{"compound": "*CH3C(CH)CH3 → *CH3C(C)CH3 + *H over Mo(110)", "method": "harmonic transition-state theory on RPBE//rev-vdW-DF2", "lg(k_fwd/s⁻¹) at 200 °C": 10.8, "lg(k_fwd/s⁻¹) at 300 °C": 11.3, "lg(k_fwd/s⁻¹) at 400 °C": 11.7, "log10 of the reverse rate constant in s⁻¹ at 300 °C, per site at unit coverages": 5.5}
{"compound": "Zn(C2H5)F* → ZnF* + C2H5* on Ru(0001)", "method": "harmonic transition-state theory on rev-vdW-DF2", "remark": "this method missed its lab check on barriers; the saddle is mainly another motion than the bond's breaking", "lg(k_fwd/s⁻¹) at 200 °C": 10.4, "lg(k_fwd/s⁻¹) at 300 °C": 10.7, "lg(k_fwd/s⁻¹) at 400 °C": 10.9, "log10 of the reverse rate constant in s⁻¹ at 300 °C, per site at unit coverages": 5.3, "reactive sticking coefficient at 300 °C (log10)": 0.0}
{"compound": "MoO(NH)Cl* → MoOCl* + NH* on the Mo/N-terminated β-Mo2N(001) surface", "method": "harmonic transition-state theory on optB88-vdW//rev-vdW-DF2", "remark": "the same calculation in rev-vdW-DF2 missed its lab check on barriers", "lg(k_fwd/s⁻¹) at 200 °C": 4.2, "lg(k_fwd/s⁻¹) at 300 °C": 5.7, "lg(k_fwd/s⁻¹) at 400 °C": 6.7, "log10 of the reverse rate constant in s⁻¹ at 300 °C, per site at unit coverages": 2.0}
{"compound": "SiH2CH3* → CH3* + SiH2* on Si-terminated tetragonal MoSi2(112)", "method": "harmonic transition-state theory on optB88-vdW//rev-vdW-DF2", "remark": "the same calculation in rev-vdW-DF2 missed its lab check on barriers; only an estimate, as no saddle converged", "lg(k_fwd/s⁻¹) at 200 °C": 1.5, "lg(k_fwd/s⁻¹) at 300 °C": 3.4, "lg(k_fwd/s⁻¹) at 400 °C": 4.7, "log10 of the reverse rate constant in s⁻¹ at 300 °C, per site at unit coverages": 1.2}